First-principles data

When WFeHg₂O₆ (space group C2/m) is calculated with r2SCAN+U, the largest atomic moment is 3.61 μB, the magnetisation is 0.00 T and the lead of parallel spins over the best other order is -5 meV per magnetic atom.

We ran optB86b-vdW on PdTe2Cl6 (space group P-1) and found that its formation energy is -0.66 eV per atom.

When Ba2Ge2VO7Cl (space group P4bm) is calculated with r2SCAN+U, the bulk modulus is 86 GPa.

When Th₂YSiN₅ (space group P4/ncc) (gap: G0W0, wavelength: 589, thickness: 500) is calculated with r2SCAN with independent particles and G0W0's gap, at 589 nm, the refractive index at 589 nm, if that lies below the direct gap is 2.73 and the birefringence at 589 nm, if that lies below the direct gap is 0.048.